Calculated properties

Calculations on the complex-formation step [Zn(C₂H₃O₂)(H₂O)₅]⁺ + C₂H₃O₂⁻ → [Zn(C₂H₃O₂)₂(H₂O)₄] + H₂O in aqueous medium (ligand, in any protonation state: acetate) with ωB97M-V/SMD//B3LYP-D4 with 12 explicit outer waters plus a DLPNO-CCSD(T) correction found without them (remark: the same calculation in ωB97M-V/SMD missed its lab check; the method's mean absolute error on like measurements is 2.3 log units) yield a log K for binding at 25 °C of 1.8. With ωB97M-V/SMD//B3LYP-D4 with no outer waters, we obtain for the reaction [Hg(H₂O)₆]²⁺ + SO₄²⁻ ⇌ [Hg(SO₄)(H₂O)₅] + H₂O in aqueous solution (ligand, in any protonation state: sulfate) (remark: this method missed its lab check; the method's mean absolute error on like measurements is 8.1 log units) a log K for binding at 25 °C of 10.3 and a Δ_rG° at 25 °C of -58.6 kJ mol⁻¹. Calculations on [Pt(NH₃)₃(H₂O)]²⁺ + NH₃ ⇌ [Pt(NH₃)₄]²⁺ + H₂O in water with r2SCAN-D4/SMD//B3LYP-D4 with 12 explicit outer waters (remark: the same calculation in ωB97M-V/SMD missed its lab check; the method's mean absolute error on like measurements is 1.9 log units) yield a log K for binding at 25 °C of 9.0. With PBE0-D3(BJ)/SMD//B3LYP-D4 with 12 explicit outer waters, we obtain for the formation of the neutral complex [Mg(C₂O₄)(H₂O)₄] from [Mg(H₂O)₆]²⁺ and C₂O₄²⁻ with release of 2 H₂O in aqueous solution (ligand, in any protonation state: oxalate) (remark: the same calculation in ωB97M-V/SMD missed its lab check; the method's mean absolute error on like measurements is 2.2 log units) a log K for binding at 25 °C of 7.1. Calculations on the aqueous equilibrium [Ru(C3H2O4)(H2O)4]⁺ + C3H2O4²⁻ ⇌ [Ru(C3H2O4)2(H2O)2]⁻ + 2 H2O (ligand, in any protonation state: malonate) with PBE0-D3(BJ)/SMD//B3LYP-D4 with no outer waters (remark: the same calculation in ωB97M-V/SMD missed its lab check; the method's mean absolute error on like measurements is 8.8 log units) yield a log K for binding at 25 °C of 22.0. Calculations on [Y(H₂O)₈]^3+ + C₆H₄O₂^2- = [Y(C₆H₄O₂)(H₂O)₆]^+ + 2 H₂O (aqueous) (ligand, in any protonation state: catecholate) with PBE0-D3(BJ)/SMD//B3LYP-D4 with 12 explicit outer waters (remark: the same calculation in ωB97M-V/SMD missed its lab check; the method's mean absolute error on like measurements is 2.2 log units) yield a log K for binding at 25 °C of 17.6. With ωB97M-V/SMD//B3LYP-D4 with 12 explicit outer waters, we obtain for the reaction [Ga(H₂O)₆]³⁺ + C₃H₄N₂ ⇌ [Ga(C₃H₄N₂)(H₂O)₅]³⁺ + H₂O in aqueous solution (ligand, in any protonation state: imidazole) (remark: this method missed its lab check; the method's mean absolute error on like measurements is 1.8 log units) a log K for binding at 25 °C of 4.7 and a Δ_rG° at 25 °C of -26.5 kJ mol⁻¹. Calculations on the aqueous equilibrium [Al(H2O)6]³⁺ + C6H5O7³⁻ ⇌ [Al(C6H5O7)(H2O)3] + 3 H2O (ligand, in any protonation state: citrate) with PBE0-D3(BJ)/SMD//B3LYP-D4 with 12 explicit outer waters (remark: the same calculation in ωB97M-V/SMD missed its lab check; the method's mean absolute error on like measurements is 2.2 log units) yield a log K for binding at 25 °C of 17.7. With r2SCAN-D4/SMD//B3LYP-D4 with 12 explicit outer waters, we obtain for the formation of [Ni(NO₃)(H₂O)₅]⁺ from [Ni(H₂O)₆]²⁺ and NO₃⁻ with release of H₂O in aqueous solution (ligand, in any protonation state: nitrate) (remark: the same calculation in ωB97M-V/SMD missed its lab check; the method's mean absolute error on like measurements is 1.9 log units) a log K for binding at 25 °C of 2.0. Calculations on the reaction [Ga(H₂O)₆]³⁺ + C₆H₅N₃ ⇌ [Ga(C₆H₅N₃)(H₂O)₅]³⁺ + H₂O in aqueous solution (ligand, in any protonation state: benzotriazole) with PBE0-D3(BJ)/SMD//B3LYP-D4 with 12 explicit outer waters (remark: the same calculation in ωB97M-V/SMD missed its lab check; the method's mean absolute error on like measurements is 2.2 log units) yield a log K for binding at 25 °C of -1.3. With ωB97M-V/SMD//B3LYP-D4 with no outer waters, we obtain for the reaction [Ru(H₂O)₆]³⁺ + NH₃ ⇌ [Ru(NH₃)(H₂O)₅]³⁺ + H₂O in aqueous solution (remark: this method missed its lab check; the method's mean absolute error on like measurements is 8.1 log units) a log K for binding at 25 °C of 12.1 and a Δ_rG° at 25 °C of -69.0 kJ mol⁻¹. Calculations on the formation of [Ru(C₂H₃N₃)(OH)(H₂O)₄]²⁺ from [Ru(H₂O)₆]³⁺ and C₂H₂N₃⁻ in aqueous solution with release of H₂O (ligand, in any protonation state: 1,2,3-triazole) with r2SCAN-D4/SMD//B3LYP-D4 with no outer waters (remark: the same calculation in ωB97M-V/SMD missed its lab check; the method's mean absolute error on like measurements is 8.8 log units) yield a log K for binding at 25 °C of 32.1. With ωB97M-V/SMD//B3LYP-D4 with no outer waters, we obtain for the formation of the neutral complex [Pb(SO₄)(H₂O)₃] from [Pb(H₂O)₆]²⁺ and SO₄²⁻ with release of 3 H₂O in aqueous solution (ligand, in any protonation state: sulfate) (remark: this method missed its lab check; the method's mean absolute error on like measurements is 8.1 log units) a log K for binding at 25 °C of 11.3 and a Δ_rG° at 25 °C of -64.6 kJ mol⁻¹. Calculations on the formation of [Ga(HO₂)(H₂O)₅]²⁺ from [Ga(H₂O)₆]³⁺ and HO₂⁻ in aqueous solution with release of H₂O (ligand, in any protonation state: peroxide) with DLPNO-CCSD(T)/CBS//B3LYP-D4 plus ωB97M-V/SMD solvation with no outer waters (remark: the same calculation in ωB97M-V/SMD missed its lab check; the method's mean absolute error on like measurements is 9.5 log units) yield a log K for binding at 25 °C of 22.4. Calculations on the formation of [Fe(C₂H₃O₂)(H₂O)₅]²⁺ from [Fe(H₂O)₆]³⁺ and C₂H₃O₂⁻ in aqueous solution with release of H₂O (ligand, in any protonation state: acetate) with r2SCAN-D4/SMD//B3LYP-D4 with 12 explicit outer waters (remark: the same calculation in ωB97M-V/SMD missed its lab check; the method's mean absolute error on like measurements is 1.9 log units) yield a log K for binding at 25 °C of 3.7. Calculations on [Pb(NH₃)₄(H₂O)]²⁺ + NH₃ ⇌ [Pb(NH₃)₅]²⁺ + H₂O in water with ωB97M-V/SMD//B3LYP-D4 with 12 explicit outer waters (remark: this method missed its lab check; the method's mean absolute error on like measurements is 1.8 log units) yield a log K for binding at 25 °C of 1.2 and a Δ_rG° at 25 °C of -7.0 kJ mol⁻¹. Calculations on the aqueous equilibrium [Ni(H2O)6]²⁺ + C4H2O4²⁻ ⇌ [Ni(C4H2O4)(H2O)5] + H2O (ligand, in any protonation state: maleate) with ωB97M-V/SMD//B3LYP-D4 with 12 explicit outer waters (remark: this method missed its lab check; the method's mean absolute error on like measurements is 1.8 log units) yield a log K for binding at 25 °C of 6.2 and a Δ_rG° at 25 °C of -35.5 kJ mol⁻¹. Calculations on the reaction [In(H₂O)₆]³⁺ + C₂H₃N₃ ⇌ [In(C₂H₃N₃)(H₂O)₅]³⁺ + H₂O in aqueous solution (ligand, in any protonation state: 1,2,3-triazole) with DLPNO-CCSD(T)/CBS//B3LYP-D4 plus ωB97M-V/SMD solvation with no outer waters (remark: the same calculation in ωB97M-V/SMD missed its lab check; the method's mean absolute error on like measurements is 9.5 log units) yield a log K for binding at 25 °C of 2.3. With ωB97M-V/C-PCM//B3LYP-D4 with no outer waters, we obtain for the aqueous equilibrium [Co(H2O)6]³⁺ + NO3⁻ ⇌ [Co(NO3)(H2O)5]²⁺ + H2O (ligand, in any protonation state: nitrate) (remark: the same calculation in ωB97M-V/SMD missed its lab check) a log K for binding at 25 °C of 12.6. With LC-ωPBE-D3(BJ)/SMD//B3LYP-D4 with no outer waters, we obtain for the aqueous equilibrium [Cr(NH3)5(H2O)]³⁺ + NH3 ⇌ [Cr(NH3)6]³⁺ + H2O (remark: the same calculation in ωB97M-V/SMD missed its lab check; the method's mean absolute error on like measurements is 8.8 log units) a log K for binding at 25 °C of 5.8. Calculations on the aqueous equilibrium [Hg(H2O)6]²⁺ + C2H3N3 ⇌ [Hg(C2H3N3)(H2O)5]²⁺ + H2O (ligand, in any protonation state: 1,2,4-triazole) with ωB97M-V/SMD//B3LYP-D4 with 12 explicit outer waters plus a DLPNO-CCSD(T) correction found without them (remark: the same calculation in ωB97M-V/SMD missed its lab check; the method's mean absolute error on like measurements is 2.3 log units) yield a log K for binding at 25 °C of 5.7. Calculations on the aqueous equilibrium [AuCl2]⁻ + Cl⁻ ⇌ [AuCl3]²⁻ with r2SCAN-D4/SMD//B3LYP-D4 with no outer waters (remark: the same calculation in ωB97M-V/SMD missed its lab check; the method's mean absolute error on like measurements is 8.8 log units) yield a log K for binding at 25 °C of -10.8. Calculations on the formation of [Al(C₄H₄O₄)(H₂O)₅]⁺ and H₂O from [Al(H₂O)₆]³⁺ and C₄H₄O₄²⁻ in aqueous solution (ligand, in any protonation state: succinate) with ωB97M-V/C-PCM//B3LYP-D4 with no outer waters (remark: the same calculation in ωB97M-V/SMD missed its lab check) yield a log K for binding at 25 °C of 34.8. Calculations on the complex-formation step [Cu(NO₃)(H₂O)₅]⁺ + NO₃⁻ → [Cu(NO₃)₂(H₂O)₄] + H₂O in aqueous medium (ligand, in any protonation state: nitrate) with r2SCAN-D4/SMD//B3LYP-D4 with no outer waters (remark: the same calculation in ωB97M-V/SMD missed its lab check; the method's mean absolute error on like measurements is 8.8 log units) yield a log K for binding at 25 °C of 2.2.